Within r2SCAN, an O atom (bonded to 1 In, 1 Ga and 1 Zn; 2.72 Å from the defect) at interstitial H (charge -1; as a hydroxyl; nearest metals Zn at 2.5 Å, In at 2.7 Å, In at 2.7 Å, Zn at 3.1 Å and In at 3.3 Å) in amorphous InGaZnO<sub>4</sub> with a low mass density of 5.24 g cm⁻³ (remark: not checked against measurements; a learned potential made the glass; it may ionize in a larger cell; metals trap two of the electrons, and in HSE06 such forms are almost never as stable as charge +1; includes a lasting rearrangement of the glass; without the cell's charged background, about 0.2 eV higher per unit of positive charge; with the core hole its sign may differ) is found to have an initial-state O 1s core-level binding energy shift relative to the O average in the defect-free film of -0.62 eV and an O 1s BE shift (initial state only, same atom, defective minus pristine) of -0.23 eV.